compound & system & method & remark & result \\
\hline
C on Hf's site near the interface of amorphous HfO2 on amorphous InGaZn4O7 & 1.2 Å into the amorphous HfO2 from interface 1, at a site bonded to 5 O & hybrid DFT (HSE06) & one site in one model; a metastable level; includes a wider rearrangement of the stack; involves a charge at which the stack's own anions bond to each other; this method missed its lab check; includes rebonding & 1D configuration coordinate offset ΔQ, charge states +2/+1 13.2 amu^½ Å \\
amorphous InGaO_x (In/Ga = 2/1) & O atom (bonded to 3 In and 1 Ga; 2.77 Å from the defect) at interstitial H (charge -1; as a hydroxyl; nearest metals In at 2.5 Å, Ga at 2.7 Å, In at 2.8 Å, In at 2.8 Å and Ga at 2.9 Å) & DFT (r2SCAN) & not checked against measurements; a learned potential made the glass; it may ionize in a larger cell; metals trap two of the electrons, and in HSE06 such forms are almost never as stable as charge +1; includes a lasting rearrangement of the glass; without the cell's charged background, about 0.2 eV higher per unit of positive charge; with the core hole its sign may differ & initial-state ΔBE(O 1s) vs. the O mean in the defect-free film 0.08 eV; ΔEB(O 1s, initial state) with respect to the same site in the defect-free cell -0.28 eV \\
amorphous GaZnO_x (Ga/Zn = 5/1) & O atom (neighbours Ga at 1.82 Å (which has 3 O), Ga at 1.91 Å (5 O), Zn at 1.97 Å (5 O); 2.67 Å from the defect) at an O vacancy with one H 2.5 Å away (charge 0; as H on metal; the missing O was bonded to 2 Ga and 1 Zn; the metals nearest to the vacant site are Ga at 1.7 Å, Ga at 1.8 Å, Zn at 2.4 Å, Ga at 2.9 Å and Ga at 3.1 Å) & HSE06 on r2SCAN geometries & a learned potential made the glass; this form is never the stable one in HSE06 & s-channel spin population in the atom's projector augmented-wave sphere 0.003 electrons; spin-up minus spin-down p occupancy of the atom's PAW sphere 0.058 electrons \\
3C-CSi & C self-interstitial (C_{i}), 3C polytype, charge 0, D2d symmetry, local vibrational mode: the highest of 2, mainly a stretch of C-C & DFT (r2SCAN) & the ground state's spin is unsure & mode kinetic energy fraction on the defect C 0.50; E_kin(atom)/E_kin(mode) for one C at 1.38 Å from the defect C 0.50; angle between ⟨100⟩ and the displacement of the defect C atom 2 ° \\
w-Al0.67Sc0.33N(0001) capacitor (Pt(111) electrodes, shorted, V = 0) & 8 cation planes thick, ordered alloy with zigzag chains of the rarer cation, fcc Pt strained to fit the film, abrupt single-domain model, polarized from bottom to top, with one added H atom in the layer of cation plane 7 from the bottom, one per 55 Å², neutral cell, planes counted from the interface that the polarization points away from & r2SCAN+rVV10 & not checked against measurements & out-of-plane polar off-centering of cations relative to anions in cation plane 7 0.58 Å; out-of-plane polar off-centering of cations relative to anions in cation plane 8 0.65 Å \\
RuAl(110) surface carrying 4.0 F atoms per nm² on its terrace & etch step *RuF2 + *F → RuF3(g) (the Ru is an adatom, and takes F from the terrace), lateral cell area of 1.00 nm² & r2SCAN+rVV10 & not checked against measurements; a higher saddle may lie on the way; a structure isn't fully relaxed; r2SCAN+rVV10's magnetism here may be an artefact; the open-shell product is less sure & overall barrier including desorption (largest rise from any state to a later one) 5.42 eV \\
interstitial H in amorphous In-Ga-Zn-O with an In:Ga:Zn atomic ratio of 5:1:6 & realization no. 7 of the 162-atom cell & HSE06 (relaxed in HSE06) + transition-state theory with r2SCAN prefactors & a learned potential made the glass; the activation energy is too high, to judge by measurements & log10 of the defect diffusion coefficient in cm²/s at 200 °C, with the Fermi level at the CBM and trapping at charge -1 -13.1 \\
c-BN & substitutional Ni on the B site (Ni_{B}), charge 0, spin 3/2, about Td symmetry, nucleus: B with 4 N at 1.56 to 1.57 Å, 4.44 Å from the atom with the most spin, mean of 12 alike & hybrid DFT (HSE06) & in a test radical the isotropic part was over 25% off the all-electron value & smallest-magnitude principal value of the ¹¹B hyperfine tensor 0.37 MHz; ¹¹B principal hyperfine component A2 (intermediate in magnitude) -0.51 MHz; principal ¹¹B hyperfine coupling constant with the largest absolute value -0.52 MHz; core-polarization contribution to the ¹¹B isotropic hyperfine coupling constant 0.03 MHz \\